Calculated properties

The (100) facet of tetragonal ZrY$_{2}$P$_{3}$ (I4/mmm) (5.8 Å thick) was studied in DFT-r2SCAN, where its work function φ equals 3.7 eV.
The (0001) facet of rhombohedral Al$_{3}$Mo$_{2}$V$_{2}$ (R-3m) (6.1 Å thick) was studied in DFT-r2SCAN, where its work function φ equals 4.3 eV.
Within DFT-r2SCAN, the (010) facet of monoclinic PtNbGe (P2$_{1}$/m) (5.8 Å thick) is found to have a work function φ of 4.6 eV.
Within r2SCAN+D3(BJ), the (100) surface of MgAgZn2 (I-4m2) (6.1 Å film) (remark: doubtful: the cell's symmetry or starting geometry may have kept it from a lower structure) is found to have a work function φ of 4.1 eV.
Within DFT-HSE06, the (100) facet of monoclinic VTiO$_{3}$ (P2$_{1}$/m) (9.1 Å thick) (remark: doubtful) is found to have a work function φ of 4.8 eV.
Within DFT-PBEsol, the (10-10) facet of hexagonal MgSr$_{5}$ (P-62m) (6.1 Å thick) is found to have a work function φ of 2.6 eV.
A (010) film of Ru$_{2}$MoNb$_{3}$ (~13 Å slab cut parallel to the {110} planes of the cubic parent structure) was studied in HISS, where its work function φ equals 4.6 eV.
Within r2SCAN+rVV10, the (110) facet of tetragonal CdZr (P4/nmm) (4.3 Å thick) is found to have a work function φ of 3.8 eV.
Within HSE12s, the (101) facet of tetragonal Al$_{3}$CuCo$_{2}$ (P4/mmm) (8.1 Å thick) (remark: doubtful: the cells may be in different spin or electronic states, so their differences needn't come from the stated change) is found to have a work function φ of 4.4 eV.
The (001) surface of IrIn3 (Cmcm) (8.7 Å film) was studied in DFT-r2SCAN, where its work function φ equals 4.0 eV.
Within DFT-r2SCAN, the (110) facet of orthorhombic CoZr$_{4}$ (Ibam) (10.9 Å thick) is found to have a work function φ of 3.1 eV.
Within DFT-r2SCAN, the (100) facet of monoclinic W$_{3}$Ta$_{4}$Ti$_{4}$ (C2/m) (14.4 Å thick) is found to have a work function φ of 3.5 eV.